Rb3TbHo2O6 [C2/m] was studied in r2SCAN shifted to the HSE06 gap, where its refractive index along c* at a wavelength of 589 nm equals 1.81, its refractive index along the a axis at 589 nm equals 1.88 and its refractive index n_b at 589 nm equals 1.88. Ho₂NBrCl₂ [C2/m] was studied in r2SCAN+rVV10 shifted to the HSE06 gap, where its principal refractive index at 589 nm (22° from a) equals 2.06, its refractive index n_b at 589 nm equals 2.10 and its 589 nm refractive index for polarization 51° off the c-axis equals 2.12. NpBa₂Na₃S₆ [C2/m] was studied in r2SCAN+rVV10 shifted to the HSE06 gap, where its 589 nm refractive index for polarization 40° off the c-axis equals 2.40, its refractive index n_b at 589 nm equals 2.43 and its principal refractive index at 589 nm (19° from a) equals 2.53. V₃SnO₈ [Cm] was studied in r2SCAN+U shifted to the HSE06 gap, where its 589 nm refractive index for polarization 7° off the c-axis equals 2.15, its refractive index n_b at 589 nm equals 2.22 and its principal refractive index at 589 nm (axis close to the bc-plane normal) equals 2.80. RbCsHCl [R3m] was studied in r2SCAN+rVV10 shifted to the HSE06 gap, where its refractive index at 589 nm (E ⊥ c) equals 1.63 and its refractive index at 589 nm for light polarized along c equals 1.64. Within r2SCAN shifted to the HSE06 gap, BaCrOsO6 [P312] is found to have a refractive index at 589 nm (E ⊥ c) of 0.83 and a refractive index at 589 nm for light polarized along c of 2.57. Within r2SCAN+U shifted to the HSE06 gap, V₂CeBa₃O₉ [C2] is found to have a refractive index n_b at 589 nm of 2.30, a 589 nm refractive index for polarization 42° off the c-axis of 2.34 and a principal refractive index at 589 nm (42° from a) of 2.43. Within r2SCAN+rVV10 shifted to the HSE06 gap, FeLuCsS₃ [Cmcm] is found to have a refractive index along the a axis at 589 nm of 3.62, a refractive index n_b at 589 nm of 2.11 and a refractive index at 589 nm for light polarized along c of 3.02. Within r2SCAN+rVV10 shifted to the HSE06 gap, C₁₂H₃₂Se₂Si₄ [P-1] is found to have a refractive index at 589 nm in a direction 23° from the b axis of 1.70, a principal refractive index at 589 nm (25° from a) of 1.71 and a 589 nm refractive index for polarization 38° off the c-axis of 1.78. Eu2Si2O7 [Pnma] was studied in r2SCAN shifted to the HSE06 gap, where its refractive index along the a axis at 589 nm equals 1.80, its refractive index n_b at 589 nm equals 1.81 and its refractive index at 589 nm for light polarized along c equals 1.78. Within r2SCAN shifted to the HSE06 gap, YCa₂LiSe₄ [P2/m] is found to have a principal refractive index at 589 nm (45° from a) of 2.46, a refractive index n_b at 589 nm of 2.49 and a 589 nm refractive index for polarization 26° off the c-axis of 2.55. Within r2SCAN shifted to the HSE06 gap, IrLiK₂H₆ [P-3m1] is found to have a refractive index at 589 nm (E ⊥ c) of 1.76 and a refractive index at 589 nm for light polarized along c of 1.82.